First-principles data

r²SCAN predicts that tetragonal WPt9In2 (P4/mmm, tetragonal) has a lattice constant a of 3.988 Å and a lattice constant c of 11.99 Å.
r²SCAN predicts that La3Rh18Ga2Si10 (C2) (close pair) has a lattice constant a of 10.40 Å, a lattice constant b of 12.17 Å, a lattice constant c of 8.018 Å and a shortest distance between the two Ga atoms of 2.700 Å.
r²SCAN predicts that tin-site silicon (Si(Sn)) in tetragonal AuSnSb2 (I-42d, tetragonal) (site fraction 1/8) has a lattice constant a of 6.374 Å, a lattice constant c of 12.55 Å, a mean distance from the doped site to its 4 nearest neighbours of 2.629 Å and a change in volume per atom of -1.731 %.
r²SCAN predicts that CdHg3Se2Te2 (R3m) has a lattice constant a of 4.507 Å and a lattice constant c of 44.09 Å.